HfSi6TaZr in P2, monoclinic by PBEsol => lowest zone-center optical phonon frequency (negative if imaginary) 96.12 cm⁻¹, electron-phonon coupling parameter 0.275, electron mean free path λ (300 K) 13.82 nm
CdHgZn2Se4 in P-42m, +4.5% shear strain between [110] and [001] by DD-r2SCANH => theoretical direct band gap 1.457 eV
FeInMn2 in F-43m, cubic by r2SCAN+rVV10 (remark: not the ground state) => cell volume per atom 15.4 Å³/atom
AuLaMgPt in R3m, rhombohedral by WC => density of states within about 0.2 eV of the Fermi energy 0.452 states/eV per atom, average Fermi velocity 5.786 10⁵ m/s
ordered K0.5Na0.5BaBr3 in R3, rhombohedral by evGW@r2SCAN => theoretical band gap 7.61 eV
orthorhombic-I ZrO2 in Pbca by LDA => theoretical band gap 3.71 eV [experimental value: ZrO2 (phase not stated): band gap = 5.8 eV (indirect)]
CaF6LiZn in P312, trigonal by HSE06 (remark: doubtful: a missing or small moment may come from starting with too little spin, or none) => theoretical band gap 0.00 eV
AgCl4K3 in Cmmm, orthorhombic by optB88-vdW => cell volume per atom 27.6 Å³/atom
SiTiV in P4/nmm, tetragonal by HSE06 => density of states within about 0.2 eV of the Fermi energy 0.427 states/eV per atom
YPd2As2 in P-3m1 by PBEsol => theoretical band gap 0.00 eV
Lu3S8Y in P1, triclinic by optPBE-vdW => cell volume per atom 22.4 Å³/atom
CaNiRhSi2 in I-4m2, tetragonal, -1.2% [110] uniaxial strain by r2SCAN => theoretical band gap 0.00 eV
AsAuCs2 in Cmcm, orthorhombic, ε_biax = +1.5% in the (001) plane by PBEsol => lowest zone-center optical phonon frequency (negative if imaginary) 33.67 cm⁻¹
KZnP in P63/mmc by PBEsol => theoretical band gap 0.92 eV
GeSe2Sr in Cm, monoclinic by PET-OMAD-S (machine-learned potential) => cell volume per atom 27.1 Å³/atom
I6MnZn2 in P-31m, trigonal by r2SCAN+rVV10 (remark: doubtful) => direction-averaged hole mass mh (harmonic mean) 0.766 m_0